Crystal	Symmetry	Case	Theory	Result
CsInBr3	R-3	Ge on the In site (site 1 of 2), 1 out of 6	HSE	calculated ε(lowest unoccupied) − ε(highest occupied) 0.000 eV; maximum spin magnetic moment on a single atom 0.158 Bohr magnetons
ordered In0.5Ga1.5NAs	P3m1	neutral In-site vacancy, calculated in a cell of 32 atoms	HSE	calculated ε(lowest unoccupied) − ε(highest occupied) 0.000 eV